Formula  System  Theory  Remark  Intrinsic coercive field from max. dE/dP along the path, forward switching [MV/cm]  Intrinsic coercive field from the maximum slope of the switching path, backward [MV/cm]
polar orthorhombic HfO2 (space group Pca2_1) with 6.25% of the cations replaced by Y and 6.25% by Ta  ε = -2% (biaxial), (001) film, Hf28Y2Ta2O64 SQS supercell, uniform P reversal, spacer and polar layers trading places  LDA  the same calculation in r2SCAN+rVV10 missed its lab check; real films switch at far lower fields  16.5  18.0